First-principles data

CaK$_{2}$Se$_{2}$ [P$\bar{3}$m1], +1.6% biaxial strain in the (10-10) plane by PBEsol+D3(BJ) -> electron effective mass 0.24 electron masses
LaCuSO [R3m] by GGA-PBEsol -> theoretical band gap 2.0 eV; vs expt.: LaCuSO (ZrCuSiAs type, P4/nmm): band gap 3.1 eV
In$_{3}$S$_{4}$ [Fd$\bar{3}$m], +2% biaxial strain in the (001) plane, other dimensions held by AM05 -> theoretical band gap 0.0 eV
PbSi2Ge3 [F222] by GGA-PBEsol -> volume 24 Å³ per atom
Pt$_{3}$Ni$_{3}$Cd$_{2}$ [Pmmm] by GGA-PBEsol -> volume 14 Å³ per atom
PdAgZnAl [P$\bar{4}$3m] by GGA-PBEsol -> bulk modulus 138 GPa
Ni$_{5}$FeCo$_{4}$ [P4/mmm] by rVV10 -> density of states within about 0.2 eV of the Fermi level 1.387 states/eV per atom, spin polarisation near the Fermi level -78.03 %, largest spin moment on one atom 2.671 μB
In$_{4}$N$_{3}$P [Cm] by GGA-PBEsol -> volume 18 Å³ per atom
LaCdGa$_{2}$Al$_{4}$ [P4/mmm] by MACE-MPA-0 (machine-learned potential) (remark: doubtful: it relaxed to a cell whose proportions differ from the given one's by over 8%) -> elastic constant C44 37.33 GPa, Poisson's ratio (Hill average) 0.349, longitudinal speed of sound in a polycrystal 4.454 km/s, transverse speed of sound in a polycrystal 2.147 km/s, elastic Debye temperature 262.4 K
Zn$_{4}$Cu$_{3}$ [I4/mmm], +1.5% uniaxial strain along [110] by r2SCAN meta-GGA -> mean transverse strain -0.375 %
Cd$_{8}$Pb [I4/mmm] by SevenNet-l3i5 (machine-learned potential) -> elastic constant C11 30.85 GPa, elastic constant C12 48.07 GPa, elastic constant C13 34.03 GPa, elastic constant C33 43.19 GPa, elastic constant C44 -5.08 GPa
Zr$_{5}$MnSb$_{3}$ [P6$_{3}$/mcm], no spin by MS-B86bl -> theoretical band gap 0.0 eV
RbPbBr$_{3}$ [Pnma] by MACE-MPA-0 (machine-learned potential) -> volume 39 Å³ per atom
In2Ga4AlSb7 [R3m] by PET-MAD-S 1.6 (machine-learned potential) -> elastic constant C44 21.68 GPa, Poisson's ratio (Hill average) 0.271, Vickers hardness (empirical estimate) 3.752 GPa, longitudinal speed of sound in a polycrystal 3.841 km/s, transverse speed of sound in a polycrystal 2.154 km/s, elastic Debye temperature 227.8 K
Au2BiScSe4 [Amm2] by GGA-PBEsol -> volume 26 Å³ per atom
Lu$_{2}$WMo [P4mm] by MACE-MPA-0 (machine-learned potential) -> formation energy 0.1 eV per atom